First-principles data

monoclinic Nb1 S4 Se2 Sn2 (C2/m, monoclinic) | r2SCAN+D3(BJ) | shortest distance from S to its first shell of neighbours 2.507 Å | longest distance from S to its first shell of neighbours 2.633 Å
monoclinic C28H16S2 (P2_1/c, monoclinic) | r2SCAN+D3(BJ) | shortest distance from S to its first shell of neighbours 1.743 Å | longest distance from S to its first shell of neighbours 1.744 Å
monoclinic Hf1 S8 Sn2 Zr1 (P2/m, monoclinic) | HSE06+D3 | shortest distance from S to its first shell of neighbours 2.533 Å | longest distance from S to its first shell of neighbours 2.607 Å
Cd4HgS4Te (Cm) | HSE | shortest distance from S to its first shell of neighbours 2.548 Å | longest distance from S to its first shell of neighbours 2.579 Å
monoclinic sulfur(VI) oxide (SO3) (P2_1/c, monoclinic) | r2SCAN+D3(BJ) | shortest distance from S to its first shell of neighbours 1.401 Å | longest distance from S to its first shell of neighbours 1.401 Å
C8H8Fe2N8O4S2 (P-1), at 0.5 GPa | r2SCAN+D3(BJ) (remark: doubtful: a label or description may not fit the structure that was computed) | shortest distance from S to its first shell of neighbours 1.353 Å | longest distance from S to its first shell of neighbours 1.353 Å
HfTiS3Se (Pm) | HSE06+D3 | shortest distance from S to its first shell of neighbours 2.436 Å | longest distance from S to its first shell of neighbours 2.518 Å
monoclinic S1 Se3 Ti1 Zr1 (Pm, monoclinic) | r2SCAN+rVV10 | shortest distance from S to its first shell of neighbours 2.448 Å | longest distance from S to its first shell of neighbours 2.544 Å
monoclinic Cd1 Pb2 S6 Sn3 (C2/m, monoclinic) | GGA-PBEsol | shortest distance from S to its first shell of neighbours 2.608 Å | longest distance from S to its first shell of neighbours 3.222 Å